First-principles data

MACE-MPA-0+D3(BJ) (machine-learned potential) gives orthorhombic AgCNS (Pnnm) (-2% biaxial strain in the (001) plane) an E_strained − E_unstrained of 1.348 meV/atom and a mean in-plane stress σ∥ (positive = tensile) of -0.504 GPa.

PET-OMat-S (machine-learned potential) gives Si2CGe (I-42d) (biaxial ε∥ = -0.75%, (001) plane) an E_strained − E_unstrained of 1.280 meV/atom and a mean in-plane stress σ∥ (positive = tensile) of -1.753 GPa.

LDA gives Mg2ZnO3 (Immm) (+2.4% [010]/[100] shear strain) an E_strained − E_unstrained of 2.190 meV/atom and a shear stress component of 3.167 GPa.

r²SCAN predicts that CdIn2SnO6 (R3) (+1.5% uniaxial strain parallel to [1-100]) has an E_strained − E_unstrained of 1.590 meV/atom and a σ_uniaxial (tensile > 0) of 2.645 GPa.